Simulation summary

MoN (Pnma), C trapped at a vacancy of Mo, C next to 1 N, host N displaced off the lattice sites / PBEsol on rescaled r2SCAN geometries (remark: not checked against measurements) / binding energy of interstitial C to the vacancy (positive if they attract, without zero-point energy) 0.84 eV / binding energy of interstitial C to the vacancy (positive if they attract, with zero-point energy from r2SCAN) 0.83 eV